DFT results

- interstitial C hopping along the (110) twin boundary in MnP-type NiSi: RPBE (remark: not checked against measurements) ΔE_seg (reference: same defect in bulk NiSi, negative = segregation favored) -0.67 eV